When the gas-phase oxidative addition Rh(C2H4)Cp + SiHCl3 → RhH(SiCl3)(C2H4)Cp is calculated with ωB97X-D3(BJ), the Hirshfeld partial charge on the Rh atom of the first reactant is 0.31 e, the Si–H interatomic distance for the bond undergoing reaction in the second reactant is 1.47 Å, the Mayer bond index for the Si-H bond that reacts in the second reactant is 0.94 and the Hirshfeld charge on Si in the second reactant is 0.35 e.

When the reaction Y* + F* + Si(CH3)3(OCH3)(g) → Y(OCH3)* + SiF(CH3)3(g) at a top Y atom (originally bonded to 3 O and 3 F) on F-terminated bixbyite Y2O3(111) (3.1 F nm⁻²) (lateral cell area of 1.94 nm²) is calculated with ωB97M-V//r²SCAN+rVV10 (remark: not checked against measurements), the ΔE_rxn for the ligand-uptake step is 0.00 eV.

We ran r2SCAN on Br replacing O in quartz-type GeO2 (remark: this charge state isn't settled) and found that its minimum Br–O interatomic distance in charge state +3 is 2.03 Å, its bromine displacement from the lattice site in the +3 charge state is 1.54 Å, its minimum Br–Ge interatomic distance in charge state +1 is 2.26 Å, its bromine displacement from the lattice site in the +1 charge state is 0.48 Å, its minimum Br–Ge interatomic distance in charge state 0 is 2.24 Å and its bromine displacement from the lattice site in the 0 charge state is 0.50 Å.

We ran r²SCAN ΔSCF on a Ga atom (with a share of the trapped electrons; neighbours O at 1.85, 1.87 and 1.91 Å; nearest metal In at 2.68 Å; 3.06 Å from the defect) at an O vacancy holding one H (charge -1; as H on metal; the missing O was bonded to 1 In, 2 Ga and 1 Zn; nearest metals Zn at 1.9 Å, Ga at 1.9 Å, In at 2.5 Å, Ga at 2.9 Å and Ga at 3.1 Å) in a-InGaZnO4 (remark: not checked against measurements; a learned potential made the glass; it may ionize in a larger cell; metals trap two of the electrons, and in HSE06 such forms are almost never as stable as charge +1; includes a lasting rearrangement of the glass; without the cell's charged background, about 0.2 eV higher per unit of positive charge) and found that its Ga 2p core-level binding energy shift relative to the Ga average in the defect-free film is -0.79 eV.

We ran r²SCAN+rVV10 with HSE06 band edges on Cd replacing Bi in tellurobismuthite (Bi2Te3) (each chemical potential set to the energy per atom of the pure element) (remark: not checked against measurements) and found that its midgap formation energy is -0.09 eV and its favoured charge state with the Fermi energy at the middle of the band gap is -1 e.

We ran rev-vdW-DF2 on the sublimation 1/3 Ag3(C10H10F7N2)3(s) → AgC10F7H10N2(g) (C10H10F7N2 has SMILES CC(C)(C)c1cc(C(F)(F)C(F)(F)C(F)(F)F)n[n-]1) (molecular crystal, space group P21/c, 4 formula units per primitive cell, an ordered model of a disordered crystal) (remark: this method missed its lab check on differences between like compounds; this functional's sublimation energies depend on the pseudopotentials) and found that its E_sub (no ZPE or thermal corrections) is 276.6 kJ/mol and its subl. enthalpy (298 K, ΔE_static − 2RT approximation) is 271.6 kJ/mol.

We ran DD-PBE0 on HSE06 geometries on the Si–vacancy complex (Si(Al)–V(N)) in AlN (charge -3, spin 1/2, about Cs symmetry, nucleus: Si with 3 Al at 2.32 to 2.35 Å and 2 N at 2.65 to 2.66 Å, part of the defect and with the most spin) and found that its integrated spin magnetization in the atom's Voronoi volume is 0.397 electrons.

We ran HSE06 on the F–Sr complex (F(O)–Sr(La)) in hexagonal La2O3 in P-3m1 (q = +1, S = 1/2, 6-fold coordinated O site with a mean La–O distance of 2.73 Å, approximate C1 symmetry) (remark: a lower, rearranged state exists) and found that its summed spin population Σρ(F) is 0.00 electrons, its summed spin population Σρ(La) is -0.01 electrons, its summed spin population Σρ(O) is 1.01 electrons and its summed spin population Σρ(Sr) is 0.00 electrons.

We ran rev-vdW-DF2 on Al(dmap)(CH3) adsorbed on Al-terminated θ-CuAl2(001) precovered with 3.3 dmap per nm² (1.83 nm² cell, dmap: 1-dimethylamino-2-propoxide) and found that its adsorbate Al–C bond length is 1.99 Å, its maximum C-C bond length within the adsorbate is 1.54 Å, its adsorbate Al–O bond length is 1.79 Å, its adsorbate C–O bond length is 1.41 Å, its adsorbate Al–N bond length is 2.10 Å and its r_max(C–N), adsorbate-internal bonds is 1.49 Å.

We ran rev-vdW-DF2 on the reaction cyclo[CCCCHCHCH]* → CCHCHCHCC* on Si/Ti-terminated C54-TiSi2(131) (axes a < b < c) (remark: not checked against measurements) and found that its reaction energy with each species adsorbed separately is -0.16 eV.

When Al(CH3)3* + MoCl5* → Al(CH3)3Cl* + MoCl4* on Mo(111) is calculated with r²SCAN+rVV10//rev-vdW-DF2 (remark: this method puts whole depositions too far uphill), the reaction energy with each species adsorbed separately is 1.16 eV.

When 1L-TiOI2 in the NbOI2-type phase (in a form with the cell's two metals shifted opposite ways, on its own relaxed lattice) is calculated with r²SCAN+rVV10 (remark: not checked against measurements), the E_rel (reference: polar structure) is 4.13 meV per 8-atom cell.

We ran r²SCAN+rVV10//rev-vdW-DF2 on the reaction Al(CH3)3* → Al(CH3)2* + CH3* on Al/Sc-terminated Al3Sc(111) precovered with 2.5 (MeCp) per nm² (simulation cell of 2.03 nm² in the surface plane) (remark: the same calculation in rev-vdW-DF2 missed its lab check on clean surfaces' barriers; the surface itself rearranges; the layer rearranges into a higher form than its reference, and a lower one may exist; may include a further rebuilding of the surface; any barrier to entering the layer is left out) and found that its apparent activation barrier, referenced to the gas-phase reactant is -0.30 eV.

When the etch step (*Si)2(*SiBr)SiBr + F(g) → (*Si)2SiBrF + *SiBr• (F• breaking the Si-Si dimer bond) on mono-Br-terminated Si(100)-(2×1) (one Br bonded to each dimer atom) (lateral cell area of 1.18 nm²) is calculated with RPBE//r²SCAN+rVV10 (remark: not checked against measurements), the E_ads before reaction (negative = bound) is -0.87 eV and the reaction energy from the separated reactants to the product, at the best site found is -3.08 eV.

When a •N≡Ga3 dangling bond with an added F, near the interface of Si3N4 on polar-face GaN (1.0 Å into the GaN from its (000-1) nitrogen-face interface with Si3N4 (interface 2)) is calculated with HSE06 (remark: one site in one model; the passivant doesn't stay bonded at the defect; the defect moves or rebonds away from this site; its depth differs with its charge), the total spin magnetisation in charge state -1 is 1 μ_B, the d_min of the F atom (bond to Si, q = -1) is 1.677 Å, the IAO atomic charge of F for the defect in charge state -1 is -0.57 e and the highest Hirshfeld atomic spin density, on N, q = -1 is 0.75 μ_B.

We ran r2SCAN on a Ga atom (bonded to 4 O; 2.30 Å from the defect) at an O vacancy with one H 3.1 Å away (charge -1; as H on metal; the missing O was bonded to 3 Ga; the metals nearest to the vacant site are Ga at 1.6 Å, Ga at 2.3 Å, Ga at 2.6 Å, Ga at 3.0 Å and Zn at 3.2 Å) in amorphous InGaZnO_x (In/Ga/Zn molar ratio 1/4/1) (remark: not checked against measurements; a learned potential made the glass; it may ionize in a larger cell; metals trap two of the electrons, and in HSE06 such forms are almost never as stable as charge +1; includes a lasting rearrangement of the glass; without the cell's charged background, about 0.2 eV higher per unit of positive charge; with the core hole its sign may differ) and found that its ΔE_B(Ga 1s, initial state) with respect to the pristine-film Ga average is 0.19 eV and its initial-state chemical shift of the Ga 1s XPS binding energy from the same atom's defect-free value is -0.19 eV.